Simulation summary

* bare amorphous Al2O3 substrate, surface Al atom (bonded to 4 O; 2.4 Å below the adsorbate-free surface's top heavy atom) beside reacted SiCl4 (split into Cl2Si (on O) and 2 × Cl (on Al)), coverage 0.90 per nm²: HSE06 ΔSCF on r²SCAN+rVV10 geometries (remark: its lab check passed, but had no case like this; one small patch, and a learned potential made the glass; other products may be lower) Al 2p3/2 relative binding energy (substrate line set to zero) 0.65 eV
* clean RuAl(110), surface Al atom (bonded to 6 Ru and 2 Al, and to O of the adsorbate; level with the adsorbate-free surface's top heavy atom) beside reacted MoO2Cl2 (split into Cl2MoO (on Al and Ru) and O (on Al and Ru)), coverage 1.00 per nm²: r²SCAN ΔSCF on r²SCAN+rVV10 geometries (remark: its lab check passed, but had no case like this; other products may be lower) Al 2p3/2 relative binding energy (substrate line set to zero) 0.45 eV, Al 2p3/2 XPS shift due to initial-state effects, measured from the substrate's own peak 0.43 eV, core-hole screening contribution to the Al 2p3/2 BE shift relative to the substrate signal 0.02 eV
* AlN(10-10) with one NH2 on each surface Al atom and one H on each surface N atom, Al atom (in C4H10AlO; bonded to O and C, and to 2 N of the surface) of the adsorbed product of the step N-H* + AlMe2(OiPr) → N-AlMe(OiPr)* + CH4, coverage 1.08 per nm²: HSE06 ΔSCF on r²SCAN+rVV10 geometries (remark: its lab check passed, but had no case like this; the product may have lower forms) Al 2p3/2 relative binding energy (substrate line set to zero) 0.16 eV
* bare NiAl(110), surface Al atom (bonded to 6 Ni and 2 Al, and to O of the adsorbate; 0.2 Å above the adsorbate-free surface's top heavy atom) beside intact adsorbed iPrOH, coverage 1.08 per nm²: r²SCAN ΔSCF on r²SCAN+rVV10 geometries (remark: its lab check passed, but had no case like this) Al 2p3/2 relative binding energy (substrate line set to zero) 0.42 eV, Al 2p3/2 XPS shift due to initial-state effects, measured from the substrate's own peak 0.50 eV, core-hole screening contribution to the Al 2p3/2 BE shift relative to the substrate signal -0.08 eV
* dried a-SiO2 with strained, exposed Si atoms and 1.4 free OH groups per nm², Al atom (in C5H13AlO; bonded to 2 C and O, and to O of the surface) of reacted AlMe2(OiPr) (inserted into a surface Si-O bond), coverage 0.69 per nm²: HSE06 ΔSCF on r²SCAN+rVV10 geometries (remark: not checked against measurements; one small patch, and a learned potential made the glass; the surface is metastable, as it has a lower form; other products may be lower) Al 2p3/2 core-level binding energy shift ΔE_B referenced to Al bonded to O and 2 C in the free Al(CH3)2(OiPr) molecule -0.41 eV